Calculated properties

TPSS run on tetragonal PtRh5 (P4/mmm) finished: density of states within about 0.2 eV of the Fermi energy = 1.404 states/eV per atom
r²SCAN+D3(BJ) run on Ga3TeSe2 (Cm), -0.5% biaxial strain in the (001) plane finished: lowest ω_opt(Γ) (< 0 if imaginary) = 50.08 cm-1
MS-B86bl run on orthorhombic SnIrCoMn (Pmmm) (remark: doubtful: it relaxed to a cell whose proportions differ from the given one's by over 8%) finished: density of states within about 0.2 eV of the Fermi energy = 0.383 states/eV per atom, mean Fermi speed = 3.595 10⁵ m/s, spin polarization ratio near the Fermi energy = 50.03 %, maximum spin magnetic moment on a single atom = 3.601 μB
LDA run on tetragonal Zn2SrSiAs (I4mm) finished: formation energy per atom = -0.4 eV atom⁻¹